DFT results

We ran ωB97X-D3(BJ) on the gas-phase NbCl5 + Al(CH3)3 ligand-exchange product complex before dissociation into Nb(CH3)Cl4 and Al(CH3)2Cl (multiplicity = 1) and found that its d(Al–Cl) for the bond formed by the reaction is 2.28 Å and its Mayer bond index of the Al-Cl bond that the reaction creates is 0.61.
We ran CCSD(T)//ωB97X-D3(BJ) on the removal of one bromine atom from an isolated SnF2Br2 molecule to leave SnF2Br (remark: not checked against measurements) and found that its bond dissociation energy at 0 K is 3.06 eV.
We ran HSE06 on the Al(Si)–N(O) pair in α-quartz silicon dioxide (charge 0, spin 1, about C1 symmetry, nucleus: O with 2 Si at 1.59 to 1.62 Å, 2.61 Å from the atom with the most spin) and found that its PAW-sphere p spin population of the atom is 0.029 electrons.
When Ru(Me-amd)2(CO)2 adsorbed on Ru(0001) (Me-amd: N,N'-dimethylacetamidinate) is calculated with rev-vdW-DF2, the C–C bond distance in the adsorbate is 1.50 Å, the length of the longest Ru-C bond within the adsorbed species is 2.06 Å and the length of the longest C-O bond within the adsorbed species is 1.27 Å.